Formula & Symmetry & Theory & Result \\
\hline
Cu2Fe3VP6O24 & P1 & r2SCAN+U & nearest neighbours (P–O) 1.50 Å; nearest neighbours (V–O) 1.79 Å; nearest neighbours (Fe–O) 1.90 Å; nearest neighbours (Cu–O) 1.99 Å \\
Hg2GeTe4 & I-4 & r2SCAN+rVV10 & nearest neighbours (Ge–Te) 2.61 Å; nearest neighbours (Hg–Te) 2.83 Å \\
C22H28I4N4O2PtS2 & P-1 & r2SCAN+rVV10 & nearest neighbours (Pt–S) 2.31 Å; nearest neighbours (Pt–I) 2.61 Å; nearest neighbours (I–I) 2.82 Å \\
TeCl & C2/m & r2SCAN+rVV10 & nearest neighbours (Te–Cl) 2.42 Å \\
RhMn3Li2O8 & C2/m & r2SCAN+U & nearest neighbours (Mn–O) 1.91 Å; nearest neighbours (Li–O) 1.95 Å; nearest neighbours (Rh–O) 2.04 Å \\
ZnSr4Si3 & Pmm2 & DFT-r2SCAN & nearest neighbours (Zn–Si) 2.51 Å; nearest neighbours (Si–Si) 2.53 Å; nearest neighbours (Sr–Zn) 3.26 Å; nearest neighbours (Sr–Si) 3.27 Å \\
C18H38FeN14Ni & P-1 & r2SCAN+rVV10 & nearest neighbours (N–H) 1.02 Å; nearest neighbours (C–H) 1.09 Å; nearest neighbours (C–N) 1.17 Å; nearest neighbours (Fe–C) 1.88 Å; nearest neighbours (Ni–N) 2.09 Å \\
C17H12ClNO2 & P-1 & r2SCAN+rVV10 & nearest neighbours (H–N) 1.03 Å; nearest neighbours (H–O) 1.03 Å; nearest neighbours (C–H) 1.08 Å; nearest neighbours (C–O) 1.29 Å; nearest neighbours (C–N) 1.32 Å; nearest neighbours (C–C) 1.36 Å \\
In5YI8 & C2 & r2SCAN+rVV10 & nearest neighbours (Y–I) 3.04 Å; nearest neighbours (In–I) 3.19 Å \\
Al3CoY3Si2 & P-62m & DFT-r2SCAN & nearest neighbours (Co–Al) 2.61 Å; nearest neighbours (Al–Si) 2.71 Å; nearest neighbours (Y–Co) 2.77 Å \\
Cu5Al4 & I4/mmm & DFT-r2SCAN & nearest neighbours (Cu–Al) 2.51 Å \\
Zr5TaRh6 & C2/m & DFT-r2SCAN & nearest neighbours (Ta–Rh) 2.65 Å; nearest neighbours (Zr–Rh) 2.70 Å \\
Tl3EuSr2 & P4/mmm & DFT-r2SCAN & nearest neighbours (Eu–Tl) 3.43 Å; nearest neighbours (Sr–Tl) 3.52 Å \\
AlNi9Sb2 & P4/mmm & DFT-r2SCAN & nearest neighbours (Ni–Al) 2.50 Å; nearest neighbours (Ni–Ni) 2.50 Å; nearest neighbours (Ni–Sb) 2.58 Å \\
Sr4CdTl3 & I4/mmm & DFT-r2SCAN & nearest neighbours (Sr–Cd) 3.51 Å; nearest neighbours (Sr–Tl) 3.51 Å \\
Pd4Cu5Au & P4/mmm & DFT-r2SCAN & nearest neighbours (Pd–Cu) 2.58 Å; nearest neighbours (Cu–Au) 2.65 Å \\
CrNiCl6 & P-31m & r2SCAN+U+rVV10 & nearest neighbours (Cr–Cl) 2.33 Å; nearest neighbours (Ni–Cl) 2.34 Å \\
VNb3TlCl11 & Pnma & r2SCAN+U & nearest neighbours (Nb–Cl) 2.44 Å; nearest neighbours (V–Cl) 2.46 Å; nearest neighbours (Tl–Cl) 3.24 Å \\
AlPd12Mg3 & P4/mmm & DFT-r2SCAN & nearest neighbours (Pd–Al) 2.71 Å; nearest neighbours (Pd–Pd) 2.71 Å; nearest neighbours (Mg–Pd) 2.77 Å \\
InPt2Sr2 & Immm & DFT-r2SCAN & nearest neighbours (Pt–In) 2.75 Å; nearest neighbours (Sr–Pt) 3.24 Å \\
EuLi2GeSe3S & Cm & DFT-r2SCAN & nearest neighbours (Ge–S) 2.22 Å; nearest neighbours (Ge–Se) 2.36 Å; nearest neighbours (Li–S) 2.46 Å; nearest neighbours (Eu–S) 3.15 Å \\
CrCsP2Se4S3 & C2 & r2SCAN+rVV10 & nearest neighbours (P–S) 2.02 Å; nearest neighbours (P–Se) 2.18 Å; nearest neighbours (Cr–S) 2.43 Å; nearest neighbours (Cs–S) 3.55 Å \\
GeIrSe4 & C2/m & r2SCAN+rVV10 & nearest neighbours (Ir–Se) 2.46 Å; nearest neighbours (Ge–Se) 2.54 Å \\
SnH6C2OSF2 & P-1 & r2SCAN+rVV10 & nearest neighbours (H–C) 1.09 Å; nearest neighbours (O–S) 1.54 Å; nearest neighbours (Sn–F) 2.04 Å \\